Within optB86b-vdW on r2SCAN geometries, interstitial tungsten in tetragonal Ta₄N₃ (I4/mmm) (vacancy-ordered rock-salt structure) (remark: not checked against measurements) is found to have a heat of solution of W from bulk tungsten of 8.80 eV.
Within r²SCAN, an In atom (bonded to 6 O; 3.46 Å from the defect) at interstitial H (charge -1; as a hydroxyl; nearest metals Ga at 2.3 Å, Ga at 2.5 Å, Ga at 2.5 Å, Ga at 2.9 Å and In at 3.3 Å) in amorphous 1:4:1 indium-gallium-zinc oxide (remark: such values missed their lab check, which had only other elements; a learned potential made the glass; metals trap two of the electrons, and in HSE06 such forms are almost never as stable as charge +1; includes a lasting rearrangement of the glass) is found to have a ¹¹⁵In quadrupolar coupling constant C_Q of 109 MHz and a quadrupolar asymmetry of 0.80.
Ni at the Σ11(332)[1-10] STGB in bcc Mo (dopant on Mo site, 4.3 dopant atoms/nm²) was studied in PBEsol + Landauer transport (remark: the same calculation in r2SCAN missed its lab check on pure metals' clean boundaries; may not be converged), where its RA_doped − RA_clean equals -0.020 fΩ m², its resistance-area product equals 0.866 fΩ m², its average reflection probability R equals 51.9 % and its ballistic Landauer conductance per unit area equals 0.5993 ×10¹⁵ S/m².
Within ωB97M-V//r2SCAN+rVV10, the ligand transfer F* + In(CH3)3 → CH3* + InF(CH3)2, which hands CH3 to a top Sc atom (originally bonded to 5 F) on ScF₃(100) (5-fold-coordinated site) (cell area 1.62 nm²) (remark: not checked against measurements) is found to have an adsorption energy before reaction (negative if bound) of -1.58 eV and an overall reaction energy for the lowest-energy surface structure found, separated reactants to separated products of 1.59 eV.
Within HSE, nitrogen at the selenium position in cubic MgZn₃Se₄ (P-43m) (ordered phase of the alloy) is found to have a d_NN(N–Se) at q = +1 of 1.98 Å, a N dopant offset from the lattice site at q = +1 of 1.17 Å, a d_NN(N–Zn) at q = 0 of 1.94 Å and a N dopant offset from the lattice site at q = 0 of 0.55 Å.
Within HSE, nitrogen at the oxygen position paired with zinc at the tin position in tetragonal rutile tin dioxide (charge 0, spin 1/2, about C1 symmetry, nucleus: Sn with 6 O at 2.02 to 2.27 Å, 3.12 Å from the atom with the most spin) is found to have a Voronoi spin population of the atom of 0.011 electrons, a s-orbital spin population in the atom's PAW sphere of 0.005 electrons, a spin-up minus spin-down p occupation in the atom's PAW sphere of 0.006 electrons, a d-orbital spin population in the atom's PAW sphere of 0.005 electrons and a f-projected spin magnetization within the atom's PAW sphere of 0.001 electrons.
gaseous TeCl(NiPr2) (name: chloro(diisopropylamido)tellurium) was studied in binary-encounter-Bethe (BEB) theory on Hartree-Fock orbitals with an ωB97M-V threshold (remark: not checked against measurements), where its k_ion (Maxwellian electrons, k_BT = 2 eV) equals 9e-16 m³/s, its k_ion (Maxwellian electrons, k_BT = 3 eV) equals 6.1e-15 m³/s, its k_ion (Maxwellian electrons, k_BT = 5 eV) equals 3.6e-14 m³/s and its k_ion (Maxwellian electrons, k_BT = 10 eV) equals 1.8e-13 m³/s.
Within rev-vdW-DF2, SiCl4 adsorbed on Ni-terminated δ-Ni2Si(100) (axes b < a < c) precovered with 5.7 CO per nm² (1.05 nm² cell) is found to have a longest chlorine-silicon bond length in the adsorbate of 2.05 Å.
Within DFT-LDA, P42/nmc Hf₀.₅Zr₀.₅O₂ containing 6.25 cation% Al, 3.12 cation% Ti and compensating vacancies on 1.56% of O sites (zero pressure, one Zr₁₅Hf₁₄Al₂TiO₆₃ SQS) (remark: the same calculation in r2SCAN+rVV10 missed its lab check; the tetragonal cell is distorted, and is tetragonal only on average) is found to have a ⟨ε^S⟩, static relative permittivity of 29.5, a minimum principal static dielectric constant (clamped, constant strain) of 20.9, a middle eigenvalue of the static dielectric tensor at fixed strain of 32.0 and a highest principal static relative permittivity at constant strain of 35.6.
Within PBEsol on HSE06 geometries, ruthenium at the titanium position in rutile (titanium dioxide) (charge -1, spin 1/2, about D2h symmetry, nucleus: O with 3 Ti at 1.93 to 2.01 Å, 4.08 Å from the atom with the most spin, mean of 8 alike) is found to have an isotropic part of the ¹⁷O hyperfine tensor of -0.25 MHz, a ¹⁷O dipolar hyperfine coupling T (A∥ = a_iso + 2T) of -0.51 MHz, a quadrupolar coupling constant χ of oxygen-17 of 1.07 MHz and a Voronoi spin population of the atom of 0.003 electrons.
Copper diffusion via vacancies in cubic nickel disilicide (NiSi₂) (Fm-3m) (on the Si sublattice, in a pair with one Si vacancy) was studied in r²SCAN, where its Bader charge of Cu in the lowest-energy configuration equals 0.08 e, its local magnetic moment on Cu in the most stable configuration equals 0 μ_B, its ΔV_rel (ground state) equals -13.6 Å^3, its shortest Cu–Ni interatomic distance in the most stable configuration equals 2.45 Å and its shortest Cu–Si interatomic distance in the most stable configuration equals 2.59 Å.
polar orthorhombic (space group No. 29) ZrO₂ co-substituted with La (6.25% of cation sites) and Sc (6.25% of cation sites) plus compensating O-site vacancies (3.12% of O sites) (zero pressure, one Zr₂₈La₂Sc₂O₆₂ SQS) was studied in HSE (remark: not checked against measurements; a more distorted form of the stress-free polar phase is lower), where its computed band-gap energy (counting any defect levels) equals 5.02 eV.
NiCl2 adsorbed on Ni/Si-terminated NiSi(010) (axes b < a < c) was studied in optB88-vdW//rev-vdW-DF2 (remark: the same calculation in rev-vdW-DF2 missed its lab check on binding energies; some starts fell apart, so it may be short-lived), where its harmonic free energy of adsorption at 10 Pa and 200 °C equals -2.39 eV, its harmonic free energy of adsorption at 10 Pa and 300 °C equals -2.13 eV and its harmonic free energy of adsorption at 10 Pa and 400 °C equals -1.86 eV.
hexagonal zinc oxide (ZnO) (P6₃mc) (WZ, [0001] compression, other σ_ij = 0) was studied in RPBE (remark: not checked against measurements), where its ideal strength in compression (first peak of true stress vs. strain) equals 8.47 GPa and its compressive engineering strain at peak stress equals 10 %.
SiMe3(NMe2) adsorbed on a free monolayer of MoSe2 (coverage 0.66 per nm², intact) was studied in ωB97M-V//r2SCAN+rVV10 (remark: not checked against measurements), where its electronic adsorption energy ΔE_ads, exothermic negative equals -0.66 eV.
Magnesium at the aluminum position paired with nitrogen at the oxygen position in alpha-alumina (R-3c) (minimum-energy configuration at every charge state) was studied in r²SCAN (remark: the supercell may bias an open shell's anisotropy; not checked against measurements), where its rate of change of the formation energy with equibiaxial tensile strain in (001), charge -1, Fermi level at the top of the valence band equals -272 meV/%, its rate of change of the formation energy with uniaxial-stress tensile strain along [100], q = -1, Fermi energy at the valence band edge, lowest value over orientations equals -106 meV/% and its max ∂E_form/∂ε for [100] uniaxial stress, tension positive, maximum taken over orientations, charge state q = -1, ε_F = VBM equals -86 meV/%.
Within HSE, one added water molecule (whole or as two hydroxyls) in amorphous In-Zn oxide (In:Zn = 1:3) (Fermi level at the conduction band minimum, against water vapour) (remark: a learned potential made the glass; not checked against measurements, and a related check on crystals missed; without dispersion) is found to have a standard deviation of the formation energy over sites neighboring voids, charge state 0, as two OH groups of 0.32 eV.
CCO* dissociation into CO* and C* on Ir(100) was studied in RPBE//rev-vdW-DF2 (remark: not checked against measurements), where its reaction energy with each species adsorbed separately equals -1.00 eV.
Within DD-r2SCAN, lanthanum at the zirconium position paired with niobium at the zirconium position in monoclinic zirconia (minimum-energy configuration at every charge state) (remark: not checked against measurements) is found to have a relaxation volume in charge state -1 with the Fermi level at the valence band maximum of 11.2 Å^3 and a relaxation volume (charge state -1, electron reservoir at the CBM) of 10.9 Å^3.
the aqueous oxidation of the Si-As bond of SiH2(OH)-AsH2 (a cluster model of arsenic-doped silicon) by H2O2 with F⁻ (explicit solvation +3 H2O, 1 M etchant, components pre-bound, alternative to the lowest path located, stepwise oxidation) was studied in r2SCAN-D4/SMD//B3LYP-D4 (remark: this method missed its lab check), where its ΔG‡ at 25 °C (maximum rise in G from the reactants or any prior minimum) equals 55.9 kJ mol⁻¹.
Within PBE0-D3(BJ)//ωB97X-D3(BJ), the product complex of the gas-phase ligand exchange V(N(CH3)2)4 + SiH2Cl2 → V(N(CH3)2)3Cl + SiH2ClN(CH3)2 (spin multiplicity 2) (remark: not checked against measurements) is found to have an enthalpy at 298 K with respect to the infinitely separated reactants of -80.7 kJ mol⁻¹.
gaseous Si(nPr) (name: propylsilicon) was studied in binary-encounter-Bethe (BEB) theory on Hartree-Fock orbitals with an ωB97M-V threshold (remark: this method missed its lab check), where its maximum total electron-impact ionization cross section equals 12.3 Å².
Within r2SCAN+rVV10, the band of the Si-Cl stretch of Cl bonded to Si (mixed with the motion of the slab's own bonds; one mode per cell) at the reacting site after the step GaCl3(g) → GaCl2* + Cl* (at two bonded surface atoms (bare Si and bare Si)) on otherwise H-saturated Si(110) surface (simulation cell of 1.3 nm²) (remark: not checked against measurements; the product may have lower forms) is found to have an absolute IR intensity A per cell (E-field perpendicular to the surface) of 8.9 km/mol.
Within harmonic transition-state theory on optB88-vdW//rev-vdW-DF2, the reaction CoCp(CO)2* → CoCp(CO)* + CO* on Co/Si-terminated CoSi(100) precovered with 5.1 CH3 per nm² (1.56 nm² cell) (remark: the same calculation in rev-vdW-DF2 missed its lab check on clean surfaces' barriers; may be too fast, as any rise to the separated fragments isn't counted) is found to have a log10 of the forward rate coefficient in s⁻¹ at 200 °C of 2.4, a log10 of the forward rate coefficient in s⁻¹ at 300 °C of 4.3, a log10 of the forward rate coefficient in s⁻¹ at 400 °C of 5.7 and a base-10 logarithm of the reaction probability per incident gas molecule at 300 °C, if not blocked by the layer of 0.0.
An ordered monolayer of the amine C4H11N (R-NH2 → RNH2*, R = butyl) on unmodified nickel (111) (4.81 molecules/nm², 1 per cell) was studied in optB88-vdW on rev-vdW-DF2 geometries (remark: this kind of calculation missed its lab check; such changes were mostly too negative; noisy by about 0.05 eV), where its coating-induced work function change equals -3.14 eV.
the reaction AlH(acac)* → AlH* + acac* on Al/Cu-terminated η2-CuAl(001) (axes b < c < a) (acac: acetylacetonate) was studied in rev-vdW-DF2 (remark: this method missed its lab check; a much lower path may exist; DFT didn't follow the whole path), where its activation barrier relative to the adsorbed reactant equals 1.58 eV.
The band of the symmetric Si-C stretch of CH3 bonded to Si (mixed with the symmetric Si-O stretch of O bonded to two Si; one mode per cell) at the reacting site before the step O-SiMe3* + Si2Cl6 → O-Si(SiCl3)Cl2* + SiMe3Cl (earlier: SiMe3(NMe2) binds at O-H and loses NMe2 as HNMe2; SiCl3 = trichlorosilyl) on OH-terminated α-cristobalite SiO₂(101) with 4.9 single Si-OH groups per nm² (simulation cell of 1.6 nm²) was studied in r2SCAN+rVV10 (remark: less sure, as it couples to atoms that were held), where its band composition (share of the assigned motion) equals 72 %.
A C atom (in C4H10N; bonded to N and 3 C) of the adsorbed product of the step SiH2(NHtBu)2 → SiH2(NHtBu)* + NHtBu* on bare TiN(100) (coverage 0.86 per nm²) was studied in r2SCAN ΔSCF on r2SCAN+rVV10 geometries (remark: not checked against measurements; the program warned about the relaxation's electronic state; the product may have lower forms), where its initial-state part of the C 1s shift (relative to C bonded to N and 3 C in gaseous SiH2(NHtBu)2, after adding the adsorbate-free surface's work function) equals -0.02 eV.
An ordered monolayer of the aminosilane C10H12F5NSi (O-H* + R-SiMe2(NMe2) → O-SiMe2R* + HNMe2, R = pentafluorophenyl) on 4H-SiC(0001) with one OH on every top-layer Si atom was studied in BEEF-vdW on rev-vdW-DF2 geometries (remark: this kind of calculation missed its lab check; on the hexagonally stacked one of this polytype's two terraces), where its packing density with the lowest energy per molecule among 2.04, 2.44 and 3.05 equals 2.04 molecules/nm².
Within HSE, cobalt at the boron position in c-boron nitride (charge -1, spin 3/2, about Td symmetry, nucleus: N with 4 B at 1.56 to 1.58 Å, 3.0 Å from the atom with the most spin, mean of 12 alike) is found to have a nitrogen-14 hyperfine interaction tensor eigenvalue closest to zero of 0.09 MHz, a principal component of A(¹⁴N) with the second-largest magnitude of 0.17 MHz, a largest-magnitude principal component of the nitrogen-14 hyperfine interaction of 0.73 MHz and a core-polarization correction to the ¹⁴N Fermi-contact hyperfine coupling of -0.07 MHz.
Within r²SCAN, an In atom (bonded to 6 O; 3.53 Å from the defect) at an O vacancy holding one H (charge +1; as H on metal; the missing O was bonded to 3 In and 1 Zn; nearest metals Zn at 2.0 Å, In at 2.1 Å, In at 2.2 Å, In at 2.8 Å and In at 3.5 Å) in amorphous indium-zinc oxide (2:1 In:Zn) (remark: not checked against measurements; a learned potential made the glass; without the cell's charged background, about 0.2 eV higher per unit of positive charge; with the core hole its sign may differ) is found to have an initial-state contribution to the In 1s binding energy shift from the average over In atoms in the defect-free film of 0.17 eV and an initial-state In 1s core-level shift (CLS) from the same atom's binding energy in the pristine structure of 0.00 eV.
Within rev-vdW-DF2, the reaction Al(C2H5)(Cp)* → Al(C2H5)* + (Cp)* on Al/Ru-terminated RuAl(110) (remark: this method puts whole depositions too far uphill; an adsorbate's ring lies on the surface, and has nearly left its metal) is found to have a reaction energy with each species adsorbed separately of -0.33 eV.